First-principles data

## Zr2SiO3 in P-6m2
MACE-MPA-0 (machine-learned potential) results
remark: doubtful: it relaxed to a cell whose proportions differ from the given one's by over 8%
frequency of the lowest Γ-point optical mode (negative values denote imaginary frequencies): -44.85 1/cm

## Pb3CaSr2O9 in Cmmm
SevenNet-0 (machine-learned potential) results
frequency of the lowest Γ-point optical mode (negative values denote imaginary frequencies): -176.2 1/cm

## CuSnO2 in P4mm
LDA results
frequency of the lowest Γ-point optical mode (negative values denote imaginary frequencies): 151.3 1/cm

## GeSn2N4 in R3m
GGA-PBEsol results
frequency of the lowest Γ-point optical mode (negative values denote imaginary frequencies): 96.51 1/cm

## Cd2Zn2S3Se in P3m1, -1.5% biaxial strain in the (0001) plane
Stillinger-Weber (force field) results
frequency of the lowest Γ-point optical mode (negative values denote imaginary frequencies): 57.26 1/cm

## indium disilicate in Fd-3m, at a pressure of 6 GPa
GGA-PBEsol results
frequency of the lowest Γ-point optical mode (negative values denote imaginary frequencies): 60.77 1/cm
mean electronic dielectric constant ε∞: 4.152
orientationally averaged refractive index in the long-wavelength limit: 2.038
birefringence n∥ − n⊥ relative to the optic axis: 0.000

## In2ScGaO6 in P-6m2
r²SCAN results
frequency of the lowest Γ-point optical mode (negative values denote imaginary frequencies): 80.46 1/cm

## trigonal Te in P3221, -4.5% uniaxial strain along [1-100]
PBE+D3(BJ) results
frequency of the lowest Γ-point optical mode (negative values denote imaginary frequencies): 74.50 1/cm

## CoAgAl2 in P4/mmm
GGA-PBEsol results
frequency of the lowest Γ-point optical mode (negative values denote imaginary frequencies): 90.53 1/cm

## LiF2H in R-3m, biaxial ε∥ = +1%, (0001) plane
GGA-PBE results
frequency of the lowest Γ-point optical mode (negative values denote imaginary frequencies): 150.5 1/cm
mean electronic dielectric constant ε∞: 1.892
orientationally averaged refractive index in the long-wavelength limit: 1.375
birefringence n∥ − n⊥ relative to the optic axis: 0.099
expt.: unstrained LiF2H (R-3m): refractive index = 1.319 (at 589 nm, middle principal value)

## ZrSnBa2O6 in P4/mmm
MACE-MPA-0 (machine-learned potential) results
frequency of the lowest Γ-point optical mode (negative values denote imaginary frequencies): 72.85 1/cm

## boron arsenide in P6_3/mmc, +1.5% uniaxial strain parallel to [11-20]
LDA results
frequency of the lowest Γ-point optical mode (negative values denote imaginary frequencies): 30.27 1/cm

## dimolybdenum carbide in Pbcn, at a pressure of 2.5 GPa
CHGNet 0.3.0 (machine-learned potential) results
frequency of the lowest Γ-point optical mode (negative values denote imaginary frequencies): 72.56 1/cm

## titanium dioxide in Fd-3m, biaxial ε∥ = +2.4%, (001) plane
GGA-PBEsol results
frequency of the lowest Γ-point optical mode (negative values denote imaginary frequencies): 57.42 1/cm
mean electronic dielectric constant ε∞: 3.245
orientationally averaged refractive index in the long-wavelength limit: 1.801
birefringence n∥ − n⊥ relative to the optic axis: -0.061
expt.: unstrained TiO2 (phase not stated): refractive index = 2.49 (at 760 nm); unstrained TiO2 (rutile, P42/mnm): electronic permittivity = 7.37 (weighted mean over directions), size of the birefringence = 0.287 (visible)

## ZnPbSeTe in Pmm2, same cell size and shape as CdZnSeTe
PBE+D3(BJ) results
frequency of the lowest Γ-point optical mode (negative values denote imaginary frequencies): -52.98 1/cm

## AlGa6P4As3 in R3m
MACE-MPA-0 (machine-learned potential) results
frequency of the lowest Γ-point optical mode (negative values denote imaginary frequencies): 37.65 1/cm

## delta′-Al3Li in Pm-3m, shear strain of +4.5% between the [001] and [110] directions
r2SCAN+D3(BJ)-ATM results
frequency of the lowest Γ-point optical mode (negative values denote imaginary frequencies): 222.3 1/cm

## ordered Cs0.5K0.5Br0.5I0.5 in P4mm
GGA-PBEsol results
frequency of the lowest Γ-point optical mode (negative values denote imaginary frequencies): 24.14 1/cm
mean electronic dielectric constant ε∞: 2.724
orientationally averaged refractive index in the long-wavelength limit: 1.651
birefringence n∥ − n⊥ relative to the optic axis: -0.008

## SiO2 in P6322, +1.2% biaxial strain in the (0001) plane
Tersoff (force field) results
frequency of the lowest Γ-point optical mode (negative values denote imaginary frequencies): -188.6 1/cm

## ordered WSe0.5Te1.5 in P-6m2
LDA results
frequency of the lowest Γ-point optical mode (negative values denote imaginary frequencies): 16.54 1/cm

## R8 Si in R-3
PET-OMAD-S (machine-learned potential) results
frequency of the lowest Γ-point optical mode (negative values denote imaginary frequencies): 115.2 1/cm

## SnHfO4 in P-4m2
MACE-MPA-0 (machine-learned potential) results
frequency of the lowest Γ-point optical mode (negative values denote imaginary frequencies): -52.63 1/cm

## GeCO4 in F-43m
r²SCAN results
frequency of the lowest Γ-point optical mode (negative values denote imaginary frequencies): -253.6 1/cm

## Na3CuI4 in R-3m
PET-OMat-S (machine-learned potential) results
frequency of the lowest Γ-point optical mode (negative values denote imaginary frequencies): -52.46 1/cm